tetragonal tungsten molybdenum oxide (WMo₂O₆) (P4₂/mnm, No. 136) was studied in r2SCAN+U, where its first moment of the normalized tungsten partial phonon density of states equals 188 1/cm, its first moment of the normalized molybdenum partial phonon density of states equals 225 1/cm and its first moment of the normalized oxygen partial phonon density of states equals 460 1/cm.
monoclinic tantalum sulfide (Ta₆S) (C2/c, No. 15) (T = 300 K) was studied in r2SCAN meta-GGA, where its median free path ℓ of the phonons that carry heat equals 57 nm, its median phonon group velocity (heat-carrying modes) equals 2.1 km s⁻¹ and its median lifetime of heat-carrying phonons equals 29 ps.